{"compound": "amorphous In-Ga-Zn-O (In:Ga:Zn = 3:2:1)", "system": "O atom (neighbours Ga at 1.80 Å (which has 4 O), In at 2.15 Å (6 O), In at 2.22 Å (6 O); 2.6 Å from the defect) at an O vacancy (charge 0; the missing O was bonded to 1 In, 2 Ga and 1 Zn; nearest metals Ga at 1.8 Å, In at 1.8 Å, Zn at 2.5 Å, Ga at 2.5 Å and Ga at 3.5 Å)", "method": "HSE06 on r²SCAN geometries", "remark": "such values missed their lab check; a learned potential made the glass", "quadrupole coupling C_Q of ¹⁷O [MHz]": 5.63, "field-gradient asymmetry η": 0.82}
{"compound": "Ga2O3 in the amorphous state", "system": "O atom (bonded to 3 Ga; 3.37 Å from the defect) at an O vacancy (charge 0; the missing O was bonded to 3 Ga; nearest metals Ga at 1.4 Å, Ga at 1.7 Å, Ga at 2.3 Å, Ga at 3.3 Å and Ga at 3.4 Å)", "method": "r2SCAN meta-GGA", "remark": "such values missed their lab check; a learned potential made the glass; includes a lasting rearrangement of the glass", "quadrupole coupling C_Q of ¹⁷O [MHz]": 5.63, "field-gradient asymmetry η": 0.14}
{"compound": "amorphous gallium zinc oxide with an atomic Ga:Zn ratio of 5:1", "system": "O atom (of a hydroxyl; neighbours Ga at 1.88 Å (which has 5 O), Ga at 2.07 Å (5 O); H at 0.989 Å; 0.99 Å from the defect) at interstitial H (charge -1; as a hydroxyl; nearest metals Ga at 2.3 Å, Ga at 2.6 Å, Ga at 2.7 Å, Zn at 3.0 Å and Ga at 3.2 Å)", "method": "r2SCAN meta-GGA", "remark": "such values missed their lab check; a learned potential made the glass; metals trap two of the electrons; includes a lasting rearrangement of the glass; the sign means little, as η is near 1", "quadrupole coupling C_Q of ¹⁷O [MHz]": -4.66, "field-gradient asymmetry η": 0.97}
{"compound": "amorphous In-Ga-Zn-O (In:Ga:Zn = 5:1:6)", "system": "O atom (bonded to 2 In and 1 Zn; 3.59 Å from the defect) at an O vacancy (charge 0; the missing O was bonded to 1 In and 3 Zn; nearest metals In at 1.8 Å, Zn at 1.9 Å, Zn at 2.1 Å, Zn at 2.7 Å and Zn at 3.7 Å)", "method": "HSE06 on r²SCAN geometries", "remark": "such values missed their lab check; a learned potential made the glass", "quadrupole coupling C_Q of ¹⁷O [MHz]": 3.63}
{"compound": "amorphous gallium zinc oxide with an atomic Ga:Zn ratio of 1:2", "system": "O atom (bonded to 1 Ga and 3 Zn at 1.85 to 2.12 Å), defect-free, quenched sample 6", "method": "LAK on r²SCAN geometries", "remark": "such values missed their lab check; a learned potential made the glass", "quadrupole coupling C_Q of ¹⁷O [MHz]": 3.18}
{"compound": "amorphous gallium zinc oxide with an atomic Ga:Zn ratio of 1:5", "system": "O atom (bonded to 4 Zn; 3.14 Å from the defect) at an O vacancy (charge 0; the missing O was bonded to 1 Ga and 2 Zn; nearest metals Ga at 1.5 Å, Zn at 1.5 Å, Zn at 1.8 Å, Ga at 3.1 Å and Zn at 3.2 Å)", "method": "HSE06 on r²SCAN geometries", "remark": "such values missed their lab check; a learned potential made the glass", "quadrupole coupling C_Q of ¹⁷O [MHz]": -0.55}
{"compound": "amorphous In-Ga-Zn-O (In:Ga:Zn = 1:4:1)", "system": "O atom (bonded to 1 In and 2 Ga; 2.52 Å from the defect) (the higher in coupling of 2 such) at an O vacancy holding one H (charge -1; as H on metal; the missing O was bonded to 1 In and 2 Ga; nearest metals Ga at 1.8 Å, Ga at 2.0 Å, In at 2.5 Å, Zn at 3.3 Å and Ga at 3.4 Å)", "method": "HSE06 on r²SCAN geometries", "remark": "such values missed their lab check; a learned potential made the glass; it may ionize in a larger cell; metals trap two of the electrons, and in HSE06 such forms are almost never as stable as charge +1", "quadrupole coupling C_Q of ¹⁷O [MHz]": 5.11}
{"compound": "amorphous In-Ga-Zn-O (In:Ga:Zn = 1:2:1)", "system": "O atom (bonded to 3 In and 1 Ga; to 2 In and 1 Ga without the defect; 3.10 Å from the defect) at an O vacancy holding two H (charge +2; as one H on metal and a hydroxyl; the missing O was bonded to 2 In, 1 Ga and 1 Zn; nearest metals Zn at 2.0 Å, In at 2.2 Å, In at 2.3 Å, Ga at 2.5 Å and In at 3.4 Å)", "method": "HSE06 on r²SCAN geometries", "remark": "such values missed their lab check; a learned potential made the glass; the sign means little, as η is near 1", "quadrupole coupling C_Q of ¹⁷O [MHz]": 2.49}
{"compound": "amorphous In-Ga-Zn-O (In:Ga:Zn = 10:1:1)", "system": "O atom (bonded to 4 In; 2.94 Å from the defect) at an O vacancy holding one H (charge +1; as H on metal; the missing O was bonded to 4 In; nearest metals In at 2.0 Å, In at 2.5 Å, In at 2.6 Å, In at 3.4 Å and In at 4.2 Å)", "method": "r2SCAN meta-GGA", "remark": "such values missed their lab check; a learned potential made the glass", "quadrupole coupling C_Q of ¹⁷O [MHz]": -4.21, "field-gradient asymmetry η": 0.49}
{"compound": "amorphous In-Ga oxide (In:Ga = 3:1)", "system": "O atom (bonded to 1 In and 2 Ga; 3.08 Å from the defect) at interstitial H (charge -1; as H on metal; nearest metals In at 1.9 Å, In at 2.0 Å, Ga at 2.7 Å, In at 3.2 Å and In at 3.2 Å)", "method": "HSE06 on r²SCAN geometries", "remark": "such values missed their lab check; a learned potential made the glass; usually not the lowest form at this charge; includes a lasting rearrangement of the glass; the sign means little, as η is near 1", "quadrupole coupling C_Q of ¹⁷O [MHz]": -4.58}
{"compound": "amorphous InGaZnO4 generated with a cooling rate of 270 K/ps", "system": "O atom (bonded to 1 Ga and 2 Zn; to 1 Ga and 3 Zn without the defect; 2.72 Å from the defect) at an O vacancy with one H 3.6 Å away (charge -1; as H on metal; the missing O was bonded to 2 In and 1 Ga; the metals nearest to the vacant site are Zn at 1.5 Å, In at 1.9 Å, Zn at 2.1 Å, Zn at 2.6 Å and Ga at 3.0 Å)", "method": "HSE06 on r²SCAN geometries", "remark": "such values missed their lab check; a learned potential made the glass; metals trap two of the electrons, and in HSE06 such forms are almost never as stable as charge +1; includes a lasting rearrangement of the glass", "quadrupole coupling C_Q of ¹⁷O [MHz]": 5.53}
{"compound": "amorphous gallium zinc oxide with an atomic Ga:Zn ratio of 2:1", "system": "O atom (bonded to 3 Ga; 2.93 Å from the defect) at interstitial H (charge +1; as a hydroxyl; nearest metals Ga at 2.3 Å, Ga at 2.6 Å, Ga at 2.7 Å, Ga at 3.1 Å and Ga at 3.3 Å)", "method": "LAK on r²SCAN geometries", "remark": "such values missed their lab check; a learned potential made the glass; includes a lasting rearrangement of the glass", "quadrupole coupling C_Q of ¹⁷O [MHz]": 5.19}
{"compound": "amorphous indium zinc oxide with an atomic In:Zn ratio of 2:1", "system": "O atom (bonded to 1 In and 3 Zn; 2.81 Å from the defect) at an O vacancy holding two H (charge +2; as one H on metal and a hydroxyl; the missing O was bonded to 1 In and 2 Zn; nearest metals Zn at 1.7 Å, In at 2.1 Å, Zn at 2.5 Å, In at 3.4 Å and In at 3.5 Å)", "method": "r2SCAN meta-GGA", "remark": "such values missed their lab check; a learned potential made the glass", "quadrupole coupling C_Q of ¹⁷O [MHz]": 3.59, "field-gradient asymmetry η": 0.59}
{"compound": "In2O3 in the amorphous state", "system": "O atom (bonded to 2 In; to 3 In without the defect; 1.49 Å from the defect) at interstitial H (charge -1; as a hydroxyl; nearest metals In at 2.3 Å, In at 2.7 Å, In at 2.7 Å, In at 2.8 Å and In at 3.1 Å)", "method": "r2SCAN meta-GGA", "remark": "such values missed their lab check; a learned potential made the glass; it may ionize in a larger cell; metals trap two of the electrons, and in HSE06 such forms are almost never as stable as charge +1; includes a lasting rearrangement of the glass", "quadrupole coupling C_Q of ¹⁷O [MHz]": -4.24, "field-gradient asymmetry η": 0.56}
{"compound": "amorphous Ga-Zn oxide (Ga:Zn = 1:1)", "system": "O atom (bonded to 1 Ga and 2 Zn; 2.69 Å from the defect) at an O vacancy (charge +2; the missing O was bonded to 2 Ga and 1 Zn; nearest metals Ga at 1.6 Å, Ga at 2.0 Å, Zn at 2.0 Å, Zn at 3.0 Å and Zn at 3.4 Å)", "method": "r2SCAN meta-GGA", "remark": "such values missed their lab check; a learned potential made the glass; includes a lasting rearrangement of the glass", "quadrupole coupling C_Q of ¹⁷O [MHz]": 5.09, "field-gradient asymmetry η": 0.58}
{"compound": "amorphous In-Ga-Zn-O (In:Ga:Zn = 2:3:1)", "system": "O atom (bonded to 1 In and 2 Ga at 1.86 to 2.12 Å), defect-free, quenched sample 8", "method": "LAK on r²SCAN geometries", "remark": "such values missed their lab check; a learned potential made the glass", "quadrupole coupling C_Q of ¹⁷O [MHz]": 5.45}